Simulation summary

According to bond-order (force field), Cd2TeSe (P-4m2) has a formation energy referenced to the F-43m phases of CdTe and CdSe of 8.488 meV/atom.